r2SCAN gives the D023-Ga3Zr (101) surface [I4/mmm] (terminated by a half-occupied layer of Ga over Ga, Ga and Zr) a surface energy of 1.34 J/m².
r2SCAN+U gives the (001) surface of Ba2MnV2O8(OH) [P21/m] (ending in 2 O over Ba) a surface energy of 0.67 J/m².
r2SCAN gives the Cu3Si (010) surface [Pmmn] (terminated by a half-occupied layer of Cu over CuSi) a surface energy of 1.51 J/m².
r2SCAN predicts that the (01-12) surface of rhombohedral NaAsF6 [R-3] (ending in F over 2 F) has a surface energy of 0.14 J/m².
r2SCAN gives the In2NiS4 (110) surface [Imma] (terminated by a half-occupied layer of In over S) a surface energy of 0.61 J/m².
r2SCAN predicts that the LaGe (021) surface [Cmcm] (terminated by La over Ge) has a surface energy of 0.77 J/m².
r2SCAN gives the PbAgLi2 (110) surface [F-43m] (terminated by PbAgLi2 over PbAgLi2) a surface energy of 0.65 J/m².
r2SCAN gives the ZnMgO2 (10-17) surface [R-3m] (terminated by a half-occupied layer of Zn over O) a surface energy of 1.42 J/m².
r2SCAN predicts that the MgSi2B12 (100) surface [Pnma] (terminated by Mg over 2 Si) has a surface energy of 2.16 J/m².
r2SCAN predicts that the InPt4Tb (100) surface [F-43m] (terminated by a half-occupied layer of Tb over 2 Pt) has a surface energy of 1.37 J/m².
r2SCAN predicts that the TaTlS3 (001) surface [Pnma] (terminated by S over Tl) has a surface energy of 0.16 J/m².
r2SCAN gives the (001) surface of Ti3Si [P42/n] (ending in Ti (out of TiSi) over Si (out of TiSi) and Ti) a surface energy of 2.10 J/m².